First-principles data

interstitial O2 in low-density a-InGaZnO4 (5.24 g/cm³), site next to a void, relaxing at q = 0 to triplet O2 with no O–metal bonds by HSE06 (remark: a learned potential made the glass; not checked against measurements, and a related check on crystals missed; one site in one model) => transition level ε(0/2-) measured down from the CBM 0.30 eV, transition level ε(0/-) measured down from the CBM 0.25 eV, transition level ε(-/2-) measured down from the CBM 0.35 eV
O-O dimer formed by self-trapped holes (peroxide, defect charge +2) in an amorphous oxide with cation ratio In:Ga:Zn = 1:1:4, VBM-site average by r²SCAN (remark: a learned potential made the glass; not checked against measurements, and a related check on crystals missed) => transition level ε(2+/0) measured down from the CBM 1.52 eV, transition level ε(2+/0) measured from the VBM -0.28 eV